Simulation summary

Be3As2 (Ia-3), temperature: 900, bands: hse06, carriers: holes, doping: 19; phonons at Γ and the response to a field (r2SCAN); εs (AMSET input) 16.5; effective phonon energy for polar optical scattering 57 meV
Sn3As4 (P-43m), temperature: 900, bands: hse06, carriers: holes, doping: 19; phonons at Γ and the response to a field (r2SCAN); εs (AMSET input) 17.0; effective phonon energy for polar optical scattering 24 meV
AlGeO2N (Cc), temperature: 300, bands: hse06, carriers: electrons, doping: 19; phonons at Γ and the response to a field (r2SCAN); εs (AMSET input) 15.3; effective phonon energy for polar optical scattering 74 meV
BaCeAs2 (Fd-3m), temperature: 600, bands: hse06, carriers: holes, doping: 19; phonons at Γ and the response to a field (r2SCAN+rVV10); εs (AMSET input) 29.6; effective phonon energy for polar optical scattering 24 meV
marcasite-type RuTe2, temperature: 900, bands: hse06, carriers: electrons, doping: 19; phonons at Γ and the response to a field (r2SCAN); εs (AMSET input) 24.0; effective phonon energy for polar optical scattering 29 meV
Tl2CuCdScTe4 (Cm); phonons at Γ and the response to a field (r2SCAN); εs (AMSET input) 25.9; effective phonon energy for polar optical scattering 12 meV
LiCu2VO4 (I-42m), temperature: 600, bands: hse06, carriers: holes, doping: 19; phonons at Γ and the response to a field (r2SCAN+U); εs (AMSET input) 9.4; effective phonon energy for polar optical scattering 54 meV
Rb4ZnGa12Sb4P6 (I-43m), temperature: 600, bands: hse06, carriers: electrons, doping: 19; phonons at Γ and the response to a field (r2SCAN); εs (AMSET input) 17.1; effective phonon energy for polar optical scattering 19 meV
InGa12AlN14 (R3); phonons at Γ and the response to a field (r2SCAN); εs (AMSET input) 10.0; effective phonon energy for polar optical scattering 89 meV
β-PtO2, temperature: 600, bands: hse06, carriers: electrons, doping: 21; phonons at Γ and the response to a field (r2SCAN); εs (AMSET input) 15.1; effective phonon energy for polar optical scattering 64 meV
Se5S (C2/c), temperature: 600, bands: hse06, carriers: electrons, doping: 19; phonons at Γ and the response to a field (r2SCAN+rVV10); εs (AMSET input) 8.5; effective phonon energy for polar optical scattering 13 meV
half-Heusler NbCoSn, temperature: 300, bands: hse06, carriers: holes, doping: 19; phonons at Γ and the response to a field (r2SCAN); εs (AMSET input) 34.2; effective phonon energy for polar optical scattering 39 meV
BiSiTe3 (R-3), temperature: 600, bands: hse06, carriers: holes, doping: 19; phonons at Γ and the response to a field (r2SCAN+rVV10); εs (AMSET input) 25.0; effective phonon energy for polar optical scattering 15 meV
LaCuZnP2 (P3m1), temperature: 900, bands: hse06, carriers: electrons, doping: 19; phonons at Γ and the response to a field (r2SCAN); εs (AMSET input) 25.9; effective phonon energy for polar optical scattering 32 meV
ordered Sn0.5Ge0.5Te (R3m), temperature: 600, bands: hse06, carriers: holes, doping: 19; phonons at Γ and the response to a field (r2SCAN); εs (AMSET input) 90.3; effective phonon energy for polar optical scattering 17 meV
Bi2SnTe4 (R-3m), temperature: 600, bands: hse06, carriers: holes, doping: 19; phonons at Γ and the response to a field (r2SCAN+rVV10); εs (AMSET input) 96.4; effective phonon energy for polar optical scattering 16 meV
Cs2VSbO6 (Pnma), temperature: 900, bands: hse06, carriers: electrons, doping: 19; phonons at Γ and the response to a field (r2SCAN); εs (AMSET input) 7.8; effective phonon energy for polar optical scattering 28 meV
NaCu3TiSe4 (Cm); phonons at Γ and the response to a field (r2SCAN); εs (AMSET input) 10.2; effective phonon energy for polar optical scattering 19 meV
SrPb3Se4 (Pm-3m), temperature: 900, bands: hse06, carriers: electrons, doping: 19; phonons at Γ and the response to a field (r2SCAN+rVV10); εs (AMSET input) 153.2; effective phonon energy for polar optical scattering 18 meV
α-B2O3 (P3121); phonons at Γ and the response to a field (r2SCAN); εs (AMSET input) 4.9; effective phonon energy for polar optical scattering 74 meV
Ba2AuP (Cmcm); phonons at Γ and the response to a field (r2SCAN+rVV10); εs (AMSET input) 30.3; effective phonon energy for polar optical scattering 26 meV
MgBe3Te4 (Pmn21), temperature: 300, carriers: holes, doping: 19; phonons at Γ and the response to a field (r2SCAN+rVV10); εs (AMSET input) 8.2; effective phonon energy for polar optical scattering 45 meV
TlAgBi2Se4 (R-3m), temperature: 600, bands: hse06, carriers: electrons, doping: 19; phonons at Γ and the response to a field (r2SCAN+rVV10); εs (AMSET input) 75.3; effective phonon energy for polar optical scattering 17 meV
Cd2Te3O8 (C2/c), temperature: 900, bands: hse06, carriers: holes, doping: 19; phonons at Γ and the response to a field (r2SCAN); εs (AMSET input) 15.0; effective phonon energy for polar optical scattering 43 meV